Calculated properties

According to G0W0@ωB97X-D3(BJ)//ωB97X-D3(BJ), gaseous 1,2,4,5-C6H2F4 (name: 1,2,4,5-tetrafluorobenzene) has a binding energy of occupied level 1 (counted from the highest, with levels of like energy grouped) of 9.6 eV, a binding energy of occupied level 2 (counted from the highest, with levels of like energy grouped) of 10.3 eV, a binding energy of occupied level 3 (counted from the highest, with levels of like energy grouped) of 13.0 eV, a binding energy of occupied level 4 (counted from the highest, with levels of like energy grouped) of 14.0 eV, a binding energy of occupied level 5 (counted from the highest, with levels of like energy grouped) of 14.1 eV and a binding energy of occupied level 6 (counted from the highest, with levels of like energy grouped) of 15.0 eV.
At the DD-r2SCAN level, the vacancy–N complex (V(Ga)–N(O)) in beta-Ga2O3 [C2/m] (on the Ga site with 4 O neighbours at a mean 1.84 Å and the O site with 3 Ga neighbours at a mean 1.87 Å, net spin 0 μB at charge +2 and 1 μB at charge +1) (remark: one charge is never the lowest (negative U); the same atoms are lower as another defect; it has rearranged away from the named sites; such values missed their lab check) shows a relaxation energy (charge +2, from the geometry of charge +1) of 1.75 eV, a Huang Rhys factor (charge +2, from the geometry of charge +1) of 41, an effective phonon energy (charge +2, along the +2/+1 configuration coordinate) of 39 meV, a relaxation energy (charge +1, from the geometry of charge +2) of 1.73 eV, a Huang Rhys factor (charge +1, from the geometry of charge +2) of 40 and an effective phonon energy (charge +1, along the +2/+1 configuration coordinate) of 40 meV.
At the PBEsol on r2SCAN geometries level, Sb on Ti's site in RuTi [Pm-3m] (rich limits set by the pure elements or spontaneous vacancies, ignoring other compounds) (remark: not checked against measurements) shows a solution energy (Ru-rich, Sb from bulk Sb) of -0.47 eV and a solution energy (Ti-rich, Sb from bulk Sb) of 1.04 eV.
At the harmonic transition-state theory on rev-vdW-DF2 level, the reaction Sc(Me-amd)Cp2* → Sc(cyclo[CCHCHCHCH])(Me-amd)(Cp)* + H* on Al/Sc-terminated Al3Sc(111) precovered with 6.9 H per nm² (2.03 nm² cell, Me-amd: N,N'-dimethylacetamidinate) (remark: this method missed its lab check on clean surfaces' barriers; the surface itself rearranges; the search may have missed a lower arrangement of the layer; may be too fast, as any rise to the separated fragments isn't counted) shows a log10 of the forward rate constant in s⁻¹ (200 °C) of 0.5, a log10 of the forward rate constant in s⁻¹ (300 °C) of 2.6, a log10 of the forward rate constant in s⁻¹ (400 °C) of 4.0 and a log10 of the reaction probability per collision from the gas (300 °C, if the layer doesn't block it) of -8.5.